(10-10)-oriented hexagonal CoMoP2 surface (P63/mmc), 14.2 Å film by N12 (remark: doubtful: it includes the strain energy of another functional's geometry) => surface energy 2.20 J/m2
(010)-oriented orthorhombic ordered AgGe0.5Si0.5S2 surface (Pmn21), 12.8 Å film by TASK => electron affinity 3.05 eV
KRhF6 (R-3m), (11-20) surface, 11.3 Å film by DFT-PBEsol => net moment 0.25 μB/atom
CsThS2F (P21/m), (010) surface, 4.2 Å film by hybrid DFT (HSE06) => surface energy 0.45 J/m2
orthorhombic ZrInSb2 (Amm2), neutral In_Zr defect, 24-atom cell, from the pure elements by DFT (r2SCAN) => defect formation energy 2.58 eV
(001)-oriented scheelite rubidium perrhenate surface, 6.5 Å film by hybrid DFT (HSE06) => calculated smallest direct gap 6.056 eV
(100)-oriented monoclinic Ti3Sn2N5 surface (C2/m), 15.0 Å film by DFT (r2SCAN) => work function 3.85 eV
monoclinic Ba2ZnBi2 (C2/c) by HISS => calculated widest gap near the Fermi level 0.706 eV, calculated gap between filled and empty levels 0.706 eV